According to RPBE//r2SCAN+rVV10, the etch step *RuO2Cl + *Cl → RuO2Cl2(g) (the Ru is an adatom, and takes Cl from the terrace) on Ru(0001) + 6.0 Cl nm⁻² (terrace) (surface unit cell of 1.01 nm²) (remark: not checked against measurements; its electronic state is in doubt) has a reaction energy including product desorption of 2.24 eV, an E_rxn to the adsorbed product state of -0.06 eV and an E_des of the gaseous product of 2.30 eV.

At the r2SCAN+rVV10 level, the reaction MoCl3* → MoCl2* + Cl* (further dissociation; following MoCl5 → MoCl4* + Cl* and then MoCl4* → MoCl3* + Cl*; the grafted Mo is bonded to three Mo of the surface) on Mo(110) surface, no adsorbates or surface termination groups (surface cell area 1.12 nm²) (remark: not checked against measurements) shows a reaction energy of -0.56 eV and a ΔE to the best-site product found of -0.89 eV.